Within r²SCAN with semicore states, an O atom (bonded to 1 In and 2 Ga at 1.91 to 2.16 Å) in a-InGaO (In:Ga = 1:5) (defect-free, quenched sample 8) (remark: such values missed their lab check; a learned potential made the glass) is found to have a ¹⁷O QCC (C_Q) of 5.34 MHz.

Within HSE, a Ga vacancy near the Al₂O₃/As-terminated In₀.₅Ga₀.₅As(001) interface (2.4 Å into the In0.5Ga0.5As from interface 1, the upper As-terminated (001) face of In0.5Ga0.5As against Al2O3, at a site bonded to 4 As, Fermi level at the VBM of In0.5Ga0.5As, against α-Ga) (remark: one site in one model; includes a wider rearrangement of the stack; not converged with the cell's size; a lower state of another sort isn't counted; a hybrid's energy for a metal is a doubtful reference; not checked against measurements) is found to have a ΔH_f (q = 0) of 2.54 eV.